DFT results

An ordered monolayer of the phosphonic acid C12H11O3P (R-PO(OH)2 → RPO3H* + ½ H2, R = biphenyl-4-yl) on bare (111)-oriented nickel surface (4.81 molecules per nm², 2 per cell) was studied in rev-vdW-DF2 (remark: not checked against measurements; uncertain by about 0.2 μB), where its change in spin moment of the ferromagnetic slab upon adsorption equals 0.2 μB per molecule.

An ordered monolayer of the carboxylic acid C7HF5O2 (R-COOH → RCOO* + ½ H2, R = pentafluorophenyl) on bare Co(0001) (2.72 molecules per nm², 1 per cell) was studied in optB88-vdW on rev-vdW-DF2 geometries (remark: not checked against measurements; uncertain by about 0.2 μB), where its change in spin moment of the ferromagnetic slab upon adsorption equals -0.1 μB per molecule.